Computed values

Formula & System & Method & Remark & Energy of reactive adsorption from the gas phase, negative for exothermic adsorption [eV] \\
\hline
F2 adsorbed on Ru(0001), with a full layer of H in fcc hollows & coverage 0.99 per nm², reacted: split into HF (with H from the surface, unbound) and F (on Ru), 1 F-F bond opened & vdW-DF2 & not checked against measurements & -5.50 \\
hexafluorobutadiene adsorbed on hydroxylated monoclinic HfO2(-111), with 2.3 terminal OH, 2.3 bridging OH and 2.3 H2O per nm² & coverage 0.76 per nm², reacted: split into F (on Hf) and C4F5 (on O), 1 C-F bond opened & HSE06-D3//r2SCAN+rVV10 & not checked against measurements; other products may be lower & -2.33 \\
Si$_{0.5}$Ge$_{0.5}$(100)-(2×1) with H-capped dimers (one H per dimer atom) and adsorbed GeCl$_4$ & coverage 0.82 per nm², reacted: split into GeCl3 (on Ge) and Cl (on Si), 1 Ge-Cl bond opened & HSE06-D3//r2SCAN+rVV10 & not checked against measurements; one random arrangement of the alloy; other products may be lower & -1.18 \\
AlMe2(OiPr) adsorbed on bare α-Al2O3(0001) & coverage 0.73 per nm², reacted: split into AlC4H10O (on Al and O) and CH3 (on Al), 1 Al-C bond opened & HSE06-D3//r2SCAN+rVV10 & not checked against measurements; counts from the monomer, though the vapour can be largely dimers; other products may be lower & -5.26 \\
SiH$_2$I$_2$ precursor or reactant on an unpassivated monoclinic ZrO$_2$(-111) surface & coverage 0.75 per nm², reacted: split into SiH2I (on O and Zr) and I (on Zr), 1 I-Si bond opened & RPBE-D3//r2SCAN+rVV10 & not checked against measurements; other products may be lower & -2.28 \\
AlHMe2 adsorbed on bare Ge(100), with buckled dimers (p(2×2)) & coverage 0.78 per nm², reacted: split into AlC2H6 (on Ge) and H (on Ge), 1 Al-H bond opened & r2SCAN+rVV10 & this method missed its lab check; counts from the monomer, though the vapour can be largely dimers; other products may be lower & -2.03 \\
clean amorphous InGaZnO$_4$ with adsorbed CF$_2$ & coverage 0.86 per nm², reacted: split into CF (on Ga and O) and F (on Ga and Zn), 1 C-F bond opened & ωB97M-V//r2SCAN+rVV10 & not checked against measurements; one small patch, and a learned potential made the glass; other products may be lower & -3.73 \\
benzaldehyde adsorbed on α-cristobalite SiO2(101) with 2.4 OSiMe3 and 2.4 OH per nm² & coverage 0.61 per nm², reacted: C8H9O (with CH3 from the surface, on Si) & HSE06-D3//r2SCAN+rVV10 & not checked against measurements; one of several forms of this termination; other products may be lower & -2.09 \\
ClF3 adsorbed on β-Si3N4(0001) with 6.0 NH2 and 6.0 NH per nm² & coverage 0.67 per nm², reacted: split into F2Cl (unbound) and F (on N), 1 Cl-F bond opened & ωB97M-V//r2SCAN+rVV10 & not checked against measurements; other products may be lower & -2.10 \\
HCOOH adsorbed on Si(100)-(2×1), with one H on each dimer atom & coverage 0.85 per nm², reacted: CH3O2 (with H from the surface, on Si) & ωB97M-V//r2SCAN+rVV10 & not checked against measurements; other products may be lower & -1.18 \\
tBuCOOH adsorbed on bare θ-TaN(0001), ending in Ta & coverage 1.12 per nm², reacted: split into C5H9 (on Ta), O (on Ta) and OH (on Ta), 2 C-O bonds opened & r2SCAN+rVV10 & this method missed its lab check; the surface is metastable, as it has a lower form; other products may be lower & -8.50 \\
MoF$_6$ on bare tetragonal rutile SnO$_2$(110) & coverage 0.78 per nm², reacted: split into MoF5 (on O and Sn) and F (on Sn), 1 Mo-F bond opened & RPBE-D3//r2SCAN+rVV10 & not checked against measurements; depends on the slab's thickness; other products may be lower & -1.75 \\
TiCl$_4$ adsorbate on a GaN(10-10) slab whose top Ga each carry one F and whose top N each carry one H & coverage 1.01 per nm², reacted: split into TiFCl3 (with F from the surface, on F) and Cl (on Ga), 1 Ti-Cl bond opened & HSE06-D3//r2SCAN+rVV10 & not checked against measurements; other products may be lower & -1.79 \\
BuSH adsorbed on bare RuO2(110) & coverage 0.85 per nm², reacted: split into C4H9S (on Ru) and H (on O), 1 S-H bond opened & rev-vdW-DF2 & the same calculation in r2SCAN+rVV10 missed its lab check; other products may be lower & -2.65 \\
ClF3 adsorbed on bare W(110) & coverage 0.88 per nm², reacted: split into Cl (on W) and 3 × F (on W), 3 Cl-F bonds opened & rev-vdW-DF2 & the same calculation in r2SCAN+rVV10 missed its lab check & -12.27 \\
Cu(111) with adsorbed Si$_2$H$_6$ and no other surface species or termination layer & coverage 1.14 per nm², reacted: split into 2 × SiH3 (on Cu), 1 Si-Si bond opened & vdW-DF2 & the same calculation in r2SCAN+rVV10 missed its lab check; other products may be lower & -0.14 \\